{"compound": "high-temperature hexagonal CuCsCl3", "method": "LDA", "density of states within about 0.2 eV of the Fermi level [states/eV per atom]": 0.889, "spin polarisation near the Fermi level [%]": -86.49, "largest spin moment on one atom [μB]": 0.517, "experimental value": "CuCsCl3 (phase not stated): ordered moment = 0.58 μB (for Cu, 4.2 K, neutron diffraction)"}
{"compound": "orthorhombic PbAu2Sb2", "space_group": "Cmcm", "method": "LDA", "density of states within about 0.2 eV of the Fermi level [states/eV per atom]": 0.526}
{"compound": "rhombohedral WLuAs3", "space_group": "R-3c", "system": "pressurized to 2 GPa", "method": "PBEsol", "density of states within about 0.2 eV of the Fermi level [states/eV per atom]": 0.631}
{"compound": "trigonal WNbS3Te", "space_group": "P3m1", "system": "(0001) in-plane biaxial strain of +3%", "method": "LDA", "density of states within about 0.2 eV of the Fermi level [states/eV per atom]": 0.758}
{"compound": "ZrWN", "space_group": "P4/nmm", "method": "PBEsol", "density of states within about 0.2 eV of the Fermi level [states/eV per atom]": 0.878, "Drude plasma energy (mean over directions) [eV]": 4.085, "Drude plasma energy (in the basal plane) [eV]": 4.480, "Drude plasma energy (along c) [eV]": 3.149, "resistivity times mean free path, ρλ (mean over directions) [10⁻¹⁶ Ω m²]": 9.930, "resistivity times mean free path, ρλ (in the basal plane) [10⁻¹⁶ Ω m²]": 8.591}
{"compound": "monoclinic NiCoMn2", "space_group": "P2/m", "system": "(001) in-plane biaxial strain of +2.4%", "method": "r2SCAN", "density of states within about 0.2 eV of the Fermi level [states/eV per atom]": 1.661, "mean Fermi velocity [10⁵ m/s]": 2.491}
{"compound": "cubic ordered Ba0.5Sr0.5NbO3", "space_group": "Fm-3m", "method": "WC", "density of states within about 0.2 eV of the Fermi level [states/eV per atom]": 0.251}
{"compound": "tetragonal Ru2MoTiN2", "space_group": "P4mm", "method": "r2SCAN", "density of states within about 0.2 eV of the Fermi level [states/eV per atom]": 0.731}